DFT results

H2NiSeO5 in C2/c, neutral O vacancy (next to 2 H), 36-atom cell
functional: r²SCAN
total spin magnetic moment of the cell: 8 μ_B
max. atomic spin moment ms: 1.701 μ_B
median energy of optical transitions: 9.659 eV

(110) Ni2PtFe2Mn surface in P4mm, slab thickness = 7.4 Å
functional: GGA-PBEsol
remark: not the ground state
calculated band gap Eg: 0.00 eV

AgIn5, (110) film, about 9 Å thick, with Zn for the outermost In
functional: HSE06
calculated band gap Eg: 0.00 eV

RuNaO3 in C2/m
functional: HSE06
calculated band gap Eg: 0.00 eV

(010) NiZrB4 surface in Cmmm, slab thickness = 9.1 Å
functional: HSE06
remark: doubtful: it includes the strain energy of another functional's geometry
E_surf: 2.76 J/m^2

HfZrCS in R3m, (11-20) surface, 10.1 Å film
functional: mBEEF
calculated band gap Eg: 0.00 eV

Ti4RuAlN2 in P-6m2, (11-20) surface, 4.4 Å film
functional: r²SCAN
calculated band gap Eg: 0.00 eV

(110) GeSiC surface in I41md, slab thickness = 7.1 Å
functional: mBEEF
remark: doubtful: it includes the strain energy of another functional's geometry
E_surf: 1.31 J/m^2